First-principles data

Within ωB97M-V/SMD//B3LYP-D4, the first intermediate in the aqueous cleavage of the Ti-O bond of Ti(OSiH3)2(OH)-OSiH3 (a cluster model of a silicate of Ti) by H2O2 (keeping its O-O bond) (3 further explicit waters, etchant at 1 mol/L, a path on which the metal first binds the new group; at this point: with the bond whole and a new group other than water on the metal) is found to have a Wiberg bond order between the central Ti and the leaving O of 0.94, a q_IAO(central Ti) of 1.48 e and an IAO charge on the leaving O of -0.87 e.
Within r2SCAN+rVV10, the Ti_i defect in orthorhombic Sb2S3 (remark: the spin is unsure; a lower state may be missing; the guest may have taken a host atom's site) is found to have a number of unpaired electrons (q = 0) of 0.0 and a number of unpaired electrons (q = -2) of 0.0.
MoOCl4 + CH3SH → MoO(CH3S)Cl3 + HCl (gas-phase protonolysis) was studied in transition-state theory with Eckart tunneling on PBE0-D3(BJ)//ωB97X-D3(BJ) (remark: the same calculation in ωB97M-V missed its lab check on rates), where its base-10 logarithm of the limiting high-pressure rate constant k∞ in cm³ molecule⁻¹ s⁻¹ at 100 °C equals -15.0, its base-10 logarithm of the limiting high-pressure rate constant k∞ in cm³ molecule⁻¹ s⁻¹ at 200 °C equals -14.8, its base-10 logarithm of the limiting high-pressure rate constant k∞ in cm³ molecule⁻¹ s⁻¹ at 300 °C equals -14.7 and its base-10 logarithm of the limiting high-pressure rate constant k∞ in cm³ molecule⁻¹ s⁻¹ at 400 °C equals -14.6.
Within optB88-vdW//rev-vdW-DF2, CH3 adsorbed on Mo(321) precovered with 6.3 I per nm² (1.11 nm² cell) (remark: the same calculation in rev-vdW-DF2 missed its lab check on clean surfaces) is found to have an energy of adsorption (negative = exothermic) of -2.09 eV and a ΔE_ads relative to the clean surface (positive = weaker adsorption) of 0.67 eV.
Zr–O bond cleavage in Zr(OH)3-OZr(OH)3 (a cluster model of ZrO2) by H3PO4 in aqueous solution (with 1 additional explicit H₂O, etchant 1 mol/L, path beginning with the incoming ligand binding to the metal) was studied in PBE0-D3(BJ)/SMD//B3LYP-D4 (remark: this method missed its lab check; the metal has fewer neighbors than in many solids, so may react far more easily than its film; the metal may hold too few waters; ωB97M-V's barriers on metals are below measured ones; forms with a further bridge, which can be much lower, were left out), where its Gibbs free energy barrier at 25 °C (largest rise from the reactants or any preceding minimum, including off-path minima) equals 49.6 kJ mol⁻¹ and its log10 of the Eyring rate constant per bond (s⁻¹) at 25 °C and 1 M etchant equals 4.1.
An O atom (bonded to 1 In, 1 Ga and 1 Zn; 3.33 Å from the defect) at an O vacancy (charge 0; the missing O was bonded to 1 In and 2 Ga; nearest metals Ga at 1.8 Å, In at 1.8 Å, Ga at 2.8 Å, Ga at 3.3 Å and Zn at 3.3 Å) in In-Ga-Zn oxide (amorphous, 1:3:2 metal atomic ratio) was studied in r2SCAN meta-GGA (remark: not checked against measurements; a learned potential made the glass; with the core hole its sign may differ), where its O 1s binding energy shift in the initial-state approximation, relative to the O mean in the pristine film equals -0.23 eV and its ΔEB(O 1s, initial state) with respect to the same site in the defect-free cell equals -0.24 eV.
Within ωB97M-V with measured sublimation enthalpies, solid tungsten formation via WCl6(g) + 3/2 CH3OH(g) → W(s) + 3/2 CO(g) + 6 HCl(g) (remark: this method missed its lab check) is found to have a ΔH_298K for the reaction of 1.03 eV.
Within r2SCAN+rVV10//rev-vdW-DF2, the elementary step SiH3N(CH3)2(ads) → SiH2N(CH3)2(ads) + H(ads) on CsCl-structured RuSi(110) terminated by both Ru and Si, at PF3 precoverage of 3.1 nm⁻² (surface cell area 0.97 nm²) (remark: the same calculation in rev-vdW-DF2 missed its lab check on clean surfaces' barriers) is found to have a transition-state energy relative to the adsorbed reactant of 0.28 eV, an ETS relative to the gas-phase reactant of -1.44 eV and a ΔΔE_TS (covered − clean, each vs. gas phase) of 0.71 eV.
Within HSE06 on r2SCAN+rVV10 geometries, Al- and W-codoped o-Hf0.5Zr0.5O2 (Pca2₁), Al at 12.5% and W at 6.25% of the cation sublattice (unstressed, one Hf13Zr13Al4W2O64 SQS, uniform polarization inversion, SA-type oxygen displacement across the cation planes, Pbcm structure on the path) is found to have a calculated E_gap (at the transition state) of 3.27 eV.
The reaction Si-CH3 + CH3OH → Si-OCH3 + CH4 of one molecule with one Si-CH3 bond in Si40C44H60 model of a-SiC:H at 42 at% H (for cleavage of one typical Si–C bond of length 1.89 Å, Si center bound to 4 C, departing C bound to 3 H and 1 Si, angles at C of 111°, 111° and 112° to the bond) was studied in r2SCAN on r2SCAN+rVV10 geometries (remark: not checked against measurements; the glass is a bond-switching model), where its energy of the pre-reaction complex relative to the gas-phase molecule and the bare glass equals 0.89 eV.
inward migration of atomic chlorine at the (0001) surface of titanium (Cl areal density 1.9 nm⁻², initial state: most stable surface site, final state: most stable subsurface site no deeper than 2.15 Å) was studied in RPBE + harmonic transition-state theory on rescaled rev-vdW-DF2 geometries and vibrations (remark: not checked against measurements; magnetic, but relaxed without spin), where its log₁₀ rate constant (s⁻¹) at 200 °C equals -25.4, its log₁₀ rate constant (s⁻¹) at 300 °C equals -18.9 and its log₁₀ rate constant (s⁻¹) at 400 °C equals -14.3.
Within optB88-vdW//rev-vdW-DF2, the hfac (hexafluoroacetylacetonate) H-loss step Ir(hfac)(CO)2* → Ir(CF3C(O)CC(CF3)O)(CO)2* + H* on Ir(111) precovered with 7.4 Si per nm² (1.61 nm² cell, hfac: hexafluoroacetylacetonate) (remark: the same calculation in rev-vdW-DF2 missed its lab check on clean surfaces' barriers; the surface itself rearranges) is found to have a transition-state energy relative to the adsorbed reactant of 2.04 eV, an ETS relative to the gas-phase reactant of -1.44 eV and a ΔΔE_TS (covered − clean, each vs. gas phase) of 0.22 eV.
Within HISS, Ti on Si's site in Si2N2O (space group Cmc21) (net spin 2 μB at charge -2 and 1 μB at charge -3, in a metastable form at charge -2) (remark: one charge is never the lowest (negative U); such values missed their lab check) is found to have a Franck–Condon relaxation energy in charge state -2 after a vertical transition from charge state -3 of 1.22 eV, a dimensionless Huang–Rhys coupling constant S for the defect relaxing in charge state -2 from its charge -3 geometry of 21, an effective mode energy in charge state -2, one-dimensional -2/-3 configuration coordinate of 52 meV, a Franck–Condon relaxation energy in charge state -3 after a vertical transition from charge state -2 of 1.37 eV, a dimensionless Huang–Rhys coupling constant S for the defect relaxing in charge state -3 from its charge -2 geometry of 21 and an effective mode energy in charge state -3, one-dimensional -2/-3 configuration coordinate of 60 meV.
The Rh_In defect in InAl3As4 (space group P-43m, cubic) (alloy with an ordered atomic arrangement) was studied in HSE06 hybrid DFT, where its PL FWHM (300 K, electron capture, initial charge 0) equals 0.27 eV.
Within HSE06-D3//r2SCAN+rVV10, Ti(OiPr)4 adsorbed on amorphous Al2O3 with 7.2 F per nm² (associative (non-dissociative) adsorption at 0.45 nm⁻²) (remark: not checked against measurements; one small patch, and a learned potential made the glass; the surface is metastable, as it has a lower form; a bond of the surface opens) is found to have an adsorption energy, defined as E(adsorbate/surface) − E(surface) − E(free adsorbate) of -2.94 eV.
AlP (space group F-43m) doped with Zn to 1.5×10²¹ cm⁻³ (6.25% substitution of Al) (neutral dopants arranged periodically, cell fixed to the undoped r2SCAN cell) was studied in r2SCAN meta-GGA (remark: not checked against measurements), where its average linear lattice strain if the cell were allowed to relax equals -0.038 %, its relative change in lattice parameter per unit dopant concentration equals -0.25 Å3 and its calculated bandgap shift caused solely by the dopants' lattice strain equals -0.002 eV.
Within r2SCAN meta-GGA, an O atom (bonded to 4 Zn; 2.93 Å from the defect) at an O vacancy holding two H (charge 0; as two H on metals; the missing O was bonded to 4 Zn; nearest metals Zn at 1.6 Å, Zn at 2.1 Å, Zn at 2.1 Å, Zn at 2.7 Å and Zn at 3.5 Å) in amorphous Ga-Zn oxide (Ga:Zn = 1:5) (remark: such values missed their lab check; a learned potential made the glass; includes a lasting rearrangement of the glass) is found to have an electric quadrupole coupling constant C_Q of the O-17 nucleus of -2.19 MHz and an electric-field-gradient (EFG) asymmetry η of 0.80.
Within r2SCAN ΔSCF on r2SCAN+rVV10 geometries, a C atom (bonded to 2 F and C; one of 2 alike) of intact adsorbed hexafluorobutadiene on clean anatase-TiO2(101) slab (adsorbate coverage of 0.86 per nm²) (remark: not checked against measurements; at best metastable, as a reacted form is lower; less sure, as electrons probably drifted into a level that the hole pulls down) is found to have a C 1s core-level shift (CLS) from the line of C with bonds to 2 F and to C in gas-phase C4F6 of -0.24 eV and a C 1s BE shift due to final-state effects (ref. C bound to 2 F and C in C4F6 vapour) of -1.08 eV.
Within HSE06 hybrid DFT, a Si dangling bond (backed by two N and one O) with an added SH near the Si4O5N2/Si(001) interface (4.1 Å deep in a-Si4O5N2, measured from interface 1) (remark: one site in one model; the site was built around H, so may be tight; a lower structure may be missing; not checked against measurements) is found to have a BE relative to a free SH radical (positive = bound), charge state 0 initial and final of 1.13 eV, a binding energy of SH (positive for bound) referenced to the free SH radical, EF at the valence-band maximum of Si of 1.13 eV, a passivation energy relative to a free SH radical (positive for binding), mid-gap Fermi level in Si of 1.13 eV and an Eb (>0 bound, free SH radical reference) with EF at the CBM of Si of 1.13 eV.
Within r2SCAN-D4/SMD//B3LYP-D4, the aqueous cleavage of the Si-O bond of Si(OH)2F-OH by F⁻ with NH4⁺ (associative route in 1 M pre-associated etchant with 3 extra explicit solvent waters, an alternative to the lowest-lying route located) (remark: this method missed its lab check) is found to have a Gibbs free energy barrier at 25 °C (largest rise from the reactants or any preceding minimum) of 50.6 kJ mol⁻¹.
Zn on Ga's site next to a vacancy of Ga in zinc-blende GaAs (space group F-43m) (net spin 2 μB at charge 0 and 1 μB at charge -1) was studied in r2SCAN meta-GGA (remark: the same atoms are lower as another defect; it has rearranged away from the named sites; the spin is unsure; from an extrapolated curve; such values missed their lab check), where its Franck–Condon relaxation energy in charge state 0 after a vertical transition from charge state -1 equals 0.32 eV.
Within LAK on r2SCAN geometries, wz-CdS (P6_3mc) with 1.39% Ga substitution on the Cd sublattice, 2.8×10²⁰ cm⁻³ (neutral dopants in a periodic supercell, lattice constants fixed at the undoped r2SCAN+rVV10 values, without SOC) (remark: the same calculation in HSE06 missed its lab check) is found to have a Fermi energy measured from the top of the valence band of 2.595 eV, an energy upshift ΔE of the fundamental absorption edge of 0.678 eV, a conduction-electron optical mass m_opt of 0.319 mₑ and an unscreened plasma frequency of 1.09 eV.
Within HSE06 hybrid DFT, N_O near the a-HfO2/a-InGaZn4O7 interface (a-HfO2 side, 0.7 Å from interface 2, site with 3 Hf nearest neighbors) (remark: one site in one model; the defect moves or rebonds away from this site; not converged with the cell's size; its depth differs with its charge; this method missed its lab check) is found to have an ε(+4/-1) − E_VBM, a-InGaZn4O7 of 2.32 eV, an Ec − E(+4/-1), amorphous InGaZn4O7 of 0.15 eV, an ε(+4/-1) − E_VBM, a-HfO2 of 2.32 eV and an Ec − E(+4/-1), amorphous HfO2 of 3.24 eV.
The reaction Sn-O + HBr → Sn-Br + H-O of one molecule with one Sn-O bond in amorphous SnO2 (at one 2.05 Å bond picked as typical, with the attacked Sn bonded to 6 O, and the leaving O to 3 Sn at angles of 102° and 130° to the bond) was studied in transition-state theory on r2SCAN+rVV10 (remark: not checked against measurements; a learned potential made the glass; other bonds change too; may be several orders of magnitude too high; the search is unsure in glasses with a metal; no tunnelling or back reaction), where its log10 rate coefficient (s⁻¹, molecule already at the bond, 25 °C) equals 12.0.